First-principles data

Migration of the F interstitial in C (Fd-3m) (path: the lowest for long-range travel, charge -1) was studied in r2SCAN (remark: depends on the cell's size; a rival form or path lies close; it may have changed its form; this method missed its lab check), where its lowest migration barrier over all orientations with uniaxial stress along [110] giving +1% strain equals 0.841 eV.